Computed values

When the band of the antisymmetric Si-O stretch of OH bonded to Si (mixed with the bend of OH bonded to Si; one mode per cell) at the reacting site after the step O-H* + SiMe3Cl → O-SiMe3* + HCl on amorphous SiO2 with 4.1 OH/nm² (simulation cell of 1.5 nm²) is calculated with GGA-PBEsol (remark: not checked against measurements; one small patch, and a learned potential made the glass; the product may have lower forms), the IR intensity per cell with the field normal to the surface is 6.6 km/mol.